Compound, Symmetry, System, Method, Δn at 1064 nm
(PH4)Cl·3HF, "R3, #146", wavelength: 1064, "crystal optics for second-harmonic generation (r²SCAN+rVV10's bands, shifted to HSE06's gap)", 0.012